Computed values

We ran r2SCAN on BaSrZnGe (F-43m) and found that its density of states at the Fermi energy is 0.060 per eV per atom.
When Sr2Pd3InGe4 (P-4m2) is calculated with r2SCAN, the ε″ (interband, 3 eV) is 8.7 and the ε″ (interband, 5 eV) is 7.2.
When TlPdCl6 (C2/m) is calculated with HSE06, the computed bandgap is 1.1 eV.
We ran r2SCAN+rVV10 on the 119Sn nuclear gamma resonance (NGR) spectrum of BaAu2SnS4 (C222_1) and found that its Sn Mössbauer shift δ (w.r.t. CaSnO3 or SnO2) is 1.53 mm/s, its Sn quadrupole splitting is -0.21 mm/s, its Vzz at the Sn nucleus is 2.48 ×10²¹ V/m² and its (Vxx − Vyy)/Vzz at the Sn site is 0.19.
We ran r2SCAN on KNa2SbF6 (R3) and found that its average partial charge on potassium by Bader partitioning is 0.90 e, its average partial charge on sodium by Bader partitioning is 0.90 e, its average partial charge on antimony by Bader partitioning is 2.21 e and its average partial charge on fluorine by Bader partitioning is -0.82 e.
We ran r2SCAN+rVV10 on C5H8N6O (P-1) and found that its hole effective mass along the c axis is 2.0 m_0 and its hole effective mass at 8° from the b axis is 47 m_0.
We ran r2SCAN on Sc3Zr3PdTe2 (P-62m) and found that its scandium 3d occupation number per atom is 1.9, its scandium 3d band centre (filled states only, Fermi level at zero) is -1.56 eV, its zirconium 4d occupation number per atom is 3.3, its zirconium 4d band centre (filled states only, Fermi level at zero) is -1.78 eV, its palladium 4d occupation number per atom is 9.2 and its palladium 4d band centre (filled states only, Fermi level at zero) is -3.89 eV.
We ran r2SCAN on FeTh8S17 (C2/m) and found that its nearest-neighbour Fe–S distance is 2.40 Å and its nearest-neighbour Th–S distance is 2.80 Å.
When Li2MgTeSe4 (Imma) is calculated with r2SCAN, the ΔEf is -0.9 eV per atom.
When Rb2MgVBr6 (R-3m) is calculated with r2SCAN+U+rVV10, the rubidium 4p occupation number per atom is 6.0, the Rb 4p-band center vs. VBM (occupied states) is -10.62 eV, the vanadium 3d occupation number per atom is 3.7, the V 3d-band center vs. VBM (occupied states) is -0.89 eV, the bromine 4p occupation number per atom is 5.7 and the Br 4p-band center vs. VBM (occupied states) is -2.75 eV.
When NiRuIrPt (P4mm) is calculated with r2SCAN, the platinum 5d occupation number per atom is 8.9 and the platinum 5d band centre (filled states only, Fermi level at zero) is -3.95 eV.
When LaAg2Al (Pnma) is calculated with r2SCAN, the Vzz at the Al nucleus is -0.92 ×10²¹ V/m², the (Vxx − Vyy)/Vzz at the Al site is 0.75, the magnitude of CQ(Al) is 3.27 MHz and the highest NQR transition frequency for Al is 0.900 MHz.